- AgSCN (R3m): DFT (r2SCAN) modulus of rigidity 5 GPa, Young's modulus 14 GPa
- BaMgCdSe3 (Cmcm): r2SCAN+rVV10 modulus of rigidity 20 GPa, Young's modulus 52 GPa